{"compound": "monoclinic AuInCl₄", "space_group": "C2/m", "method": "PBE+D3(BJ)", "lattice parameter a [Å]": 11.75, "b-axis lattice constant [Å]": 3.799, "unit-cell parameter c [Å]": 7.054, "ρ [g/cm3]": 4.835, "mean nearest-neighbor separation [Å]": 2.565, "lattice angle β of the conventional cell [degrees]": 98.35}